Calculated properties

compound  space group  case  theory  remark  result
HfTe2  P-3m1  -4.5% uniaxial strain along [1-100]  LDA  without LO-TO splitting  maximum zone-center phonon frequency (no LO-TO splitting) 191 cm⁻¹
AlGaInN3  Cm, #8  -  HSE06@PBE  -  calculated VBM–CBM gap 2.3 eV
InGaSb2  P3m1  at 1 GPa  LDA  without LO-TO splitting  maximum zone-center phonon frequency (no LO-TO splitting) 220 cm⁻¹
Hf2LaNaO6  P4/mmm, #123  -  WC  -  calculated VBM–CBM gap 3.6 eV